Formula; Symmetry; Case; Theory; Remark; Result
Ru; Fm-3m; in uniaxial strain normal to (100), lateral lattice held; RPBE; "not checked against measurements; in r2SCAN an instability sets in before the peak"; "ideal strength in uniaxial strain (first peak of the true stress) 49.7 GPa; engineering tensile strain at the peak stress 24 %"
ZrN; Fm-3m; in uniaxial strain normal to (111), lateral lattice held; DFT (r2SCAN); "not checked against measurements; in r2SCAN an instability sets in before the peak"; "ideal strength in uniaxial strain (first peak of the true stress) 86.4 GPa; engineering tensile strain at the peak stress 45 %; ratio of the ideal strength to the longitudinal modulus 0.201"
BAs (boron arsenide); F-43m; one-dimensional strain normal to (110), laterally clamped; DFT-PBEsol; not checked against measurements; "ideal strength in uniaxial strain (first peak of the true stress) 34.0 GPa; engineering tensile strain at the peak stress 24 %"